DFT results

ScAgAlSn in Pmmm; HSE06; formation energy -0.38 eV/atom
orthorhombic AgCu3 in Pmmn; PBEsol; average volume per atom 12.7 Å^3/atom